Calculated properties

With TPSS, we obtain for a neutral Hf vacancy in HfNbCSn in P-3m1 (32-atom cell, from the pure elements) (remark: doubtful: it includes the strain energy of another functional's geometry) a formation energy of 4.22 eV. Calculations on a neutral vacancy on the nitrogen sublattice (site 1 of 2) in Zr$_{5}$C$_{2}$N$_{3}$ in I4/mmm (50-atom simulation cell, with respect to the elemental phases) with DFT (r2SCAN) yield a formation energy of 3.60 eV. With r2SCAN+SOC, we obtain for a neutral hydrogen interstitial defect in Zr$_{5}$Ge$_{3}$ in Fmmm (Ge-rich limit, 32-atom supercell) a formation energy of -1.18 eV. Calculations on a neutral vacancy on the lithium sublattice in LiF$_{2}$H in P6$_{3}$/mmc (32-atom simulation cell, with respect to the elemental phases) with DFT (PBEsol) yield a formation energy of 7.32 eV. Calculations on a neutral Sr vacancy in Sr2PtH4 in I4/mmm (35-atom cell, from the pure elements) with MS0 (remark: doubtful: it includes the strain energy of another functional's geometry) yield a formation energy of 5.92 eV. Calculations on a neutral vacancy on the selenium sublattice in Cd$_{2}$GeSe$_{4}$ in I$\bar{4}$2m (35-atom simulation cell, with respect to the elemental phases) with DFT-LDA yield a formation energy of 1.80 eV. With OFR2, we obtain for a neutral vacancy on the zirconium sublattice (site 1 of 2) in TiZr$_{3}$N$_{4}$ in Cmmm (32-atom simulation cell, with respect to the elemental phases) (remark: doubtful: it includes the strain energy of another functional's geometry) a formation energy of 2.42 eV. With DFT (PBEsol), we obtain for neutral phosphorus on the nickel site in NiSiP$_{2}$ in P$\bar{4}$m2 (32-atom simulation cell, with respect to the elemental phases) a formation energy of 0.88 eV. Calculations on neutral aluminum on the yttrium site in Al$_{5}$RhY in P4/mmm (56-atom simulation cell, with respect to the elemental phases) with DFT (PBEsol) (remark: doubtful) yield a formation energy of 3.17 eV. With DFT (PBEsol), we obtain for a neutral Rh-on-Ga antisite (site 3 of 3) in Ca2Rh3NiGa4 in P-4m2 (30-atom cell, from the pure elements) a formation energy of 1.92 eV. With DFT (PBEsol), we obtain for a neutral vacancy on the francium sublattice in PtFr$_{2}$Te$_{2}$ in Immm (35-atom simulation cell, with respect to the elemental phases) a formation energy of 1.83 eV. Calculations on a neutral Ge-on-Rh antisite (site 1 of 3) in La2Rh4Ge3Si in P-4m2 (40-atom cell, from the pure elements) with hybrid DFT (HSE06) (remark: doubtful: it includes the strain energy of another functional's geometry) yield a formation energy of 1.98 eV. With BEEF-vdW, we obtain for a neutral vacancy on the nickel sublattice in NiCo$_{2}$Ti in P4/mmm (32-atom simulation cell, with respect to the elemental phases) (remark: doubtful: it includes the strain energy of another functional's geometry) a formation energy of 2.03 eV. With DFT (PBEsol), we obtain for a neutral He interstitial in YbCd2Sb2 in P-3m1 (30-atom cell, from the pure elements) a formation energy of 0.41 eV. Calculations on a neutral neon interstitial defect in Y$_{3}$Si$_{4}$ in Cmcm (Si-rich limit, 28-atom supercell) with DFT (r2SCAN) yield a formation energy of 3.43 eV. With DFT (r2SCAN), we obtain for a neutral vacancy on the iridium sublattice (next to 10 Ir and 2 V) in Ir$_{7}$V in Fm$\bar{3}$m (Ir-rich limit, 32-atom supercell) a formation energy of 2.46 eV.